DFT results

freestanding (101)-oriented HfO2 thin film 6 cation layers thick, cut from the ferroelectric orthorhombic Pca2_1 phase, bulk P ∥ c, clean slab by one-shot HSE06 on r²SCAN+rVV10 orbitals and geometries (remark: not checked against measurements; it may have no barrier to the lower form; only metastable; the k-mesh can miss a band edge) → EA (bulk band edge, positive polar face) 0.29 eV, electron affinity of the P− face measured from the bulk EC 2.37 eV
freestanding ZrO2 membrane with (010) faces and 6 cation layers, derived from the monoclinic P21/c polymorph, NH3 adsorbed on both faces, 1 per 27 Å² on each by HSE06 on r²SCAN+rVV10 geometries (remark: not checked against measurements; sensitive to the arrangement of H; the k-mesh can miss a band edge) → average bulk-based EA of the two surfaces 2.16 eV
a free-standing (011) film of 8 cation layers cut from polar orthorhombic (Pca21) Hf0.5Zr0.5O2, polar axis c, Hf and Zr in alternate planes, with 3 × (O replaced by 2 F) on each face per 37 Å² cell by r²SCAN+rVV10 (remark: not checked against measurements; the k-mesh can miss a band edge) → EA (bulk band edge, positive polar face) 4.36 eV, electron affinity of the P− face measured from the bulk EC 5.56 eV
a free-standing (101) film of 6 cation layers cut from rutile (P42/mnm) TiO2, 2×1 cell, with 3 H2O taken up on each face per 50 Å² cell by one-shot HSE06 on r²SCAN+rVV10 orbitals and geometries (remark: not checked against measurements; sensitive to the arrangement of H; one-shot gaps come out too wide in this compound; the k-mesh can miss a band edge) → electron affinity (E_vac − bulk EC), higher-E_vac face 3.13 eV, electron affinity from the bulk CBM at the surface with the lower vacuum level 3.05 eV
a free-standing (100) film of 6 cation layers cut from cubic (fluorite, Fm-3m) CeO2, bare by r²SCAN+rVV10 (remark: not checked against measurements; the k-mesh can miss a band edge) → average bulk-based EA of the two surfaces 5.38 eV
free-standing (0001) film of 4 cation layers cut from layered hexagonal (P63/mmc) ZnO, indexed with a = 3.4 Å, b = 3.4 Å, c = 4.4 Å, no adsorbates by one-shot HSE06 on r²SCAN+rVV10 orbitals and geometries (remark: not checked against measurements; the k-mesh can miss a band edge) → average bulk-based EA of the two surfaces 3.97 eV
unsupported w-GaN(11-20) film (P6_3mc, 10 cation layers), relaxed in-plane lattice parameters, as-cut surface areas, clean surfaces by one-shot HSE06 on r²SCAN+rVV10 orbitals and geometries (remark: not checked against measurements; the k-mesh can miss a band edge) → average bulk-based EA of the two surfaces 3.48 eV
(001) slab in vacuum with 3 cation layers cleaved from bulk α-PbO2-type GeO2 (space group Pbcn), indexed with a = 4.3 Å, b = 5.3 Å, c = 4.8 Å, no adsorbates by HSE06 on r²SCAN+rVV10 geometries (remark: not checked against measurements; it may have no barrier to the lower form; only metastable; the k-mesh can miss a band edge) → average bulk-based EA of the two surfaces 4.75 eV
a free-standing (001) film of 6 cation layers cut from β (C2/m) Ga2O3, indexed on a 12.2 × 3.0 × 5.8 Å cell, 2×1 cell, with 2 NH3 taken up on each face per 37 Å² cell by r²SCAN+rVV10 (remark: not checked against measurements; sensitive to the arrangement of H; the k-mesh can miss a band edge) → electron affinity (E_vac − bulk EC), higher-E_vac face 3.59 eV, electron affinity from the bulk CBM at the surface with the lower vacuum level 3.15 eV
(001) slab in vacuum with 7 cation layers cleaved from bulk θ-Al2O3 (space group C2/m), indexed with a = 11.8 Å, b = 2.9 Å, c = 5.6 Å, no adsorbates by r²SCAN+rVV10 (remark: not checked against measurements; the k-mesh can miss a band edge) → electron affinity (E_vac − bulk EC), higher-E_vac face 4.62 eV, electron affinity from the bulk CBM at the surface with the lower vacuum level 2.85 eV